{"compound": "tetragonal BaAg2O2", "space_group": "I41/amd", "method": "r²SCAN", "remark": "without LO-TO splitting", "highest-frequency Γ mode without LO–TO splitting [1/cm]": 518}
{"compound": "monoclinic CdSnSiO5", "space_group": "C2/c", "method": "MACE-MPA-0 (machine-learned potential)", "remark": "without LO-TO splitting", "highest-frequency Γ mode without LO–TO splitting [1/cm]": 901}